- Ni4YAs2 in P4_2/mnm, point defect Ni_As×, 28-atom simulation cell, with respect to the elemental phases: DFT-r2SCAN ΔE_f 2.1 eV
- MgCo in Fd-3m, neutral Mg vacancy, 24-atom cell, Co-rich: DFT-PBEsol ΔE_f 1.8 eV